compound  case  functional  remark  log10 of the uptake rate ratio of Ru(0001) to SiO2 at 150 °C  log10 of the uptake rate ratio of Ru(0001) to SiO2 at 250 °C  log10 of the uptake rate ratio of Ru(0001) to SiO2 at 350 °C
bare Ru(0001) versus amorphous SiO2 with 4.1 OH per nm²  initial uptake of dicarbonyl(cyclopentadienyl)(ethyl)ruthenium after the inhibitor aniline (100 Pa; a layer with a one-molecule gap in each cell wherever it stays), precursor at 10 Pa  transition-state theory on rev-vdW-DF2//r2SCAN+rVV10 (no better than guessing on published processes)  this method missed its lab check on sticking probabilities; first steps on ideal surfaces, not a film's selectivity; one patch of a glass that a learned potential made; the slab has a lower form; this approach missed its lab check on selectivity; uptake on Ru(0001) may be too high; uptake on SiO2 is rough  6.7  6.4  6.2